formula  space group  functional  result
PaPtBe  P63/mmc  r2SCAN meta-GGA  intraband plasma frequency 3.50 eV; RMS Fermi velocity 3.34 ×10⁵ m/s; interconnect figure of merit ρλ 14.2 ×10⁻¹⁶ Ω m²; min. plasma freq. 2.34 eV; ħω_p (max) 5.08 eV; resistivity–mean free path product along the best axis 7.01 ×10⁻¹⁶ Ω m²
BiPd6O8  Fm-3m  r2SCAN meta-GGA  wavelength of the reflectance dip 540 nm; reflectivity at the dip 30 %
Li3LaTe3  R-3  r2SCAN+rVV10  electron effective mass m* 1.10 m_0
Cr3V(PO4)6  P1  r2SCAN+U  stiffness coefficient c44 47.0 GPa; stiffness coefficient c55 44.0 GPa; stiffness coefficient c66 61.3 GPa; stiffness coefficient c14 0.9 GPa; stiffness coefficient c15 7.1 GPa; stiffness coefficient c16 1.7 GPa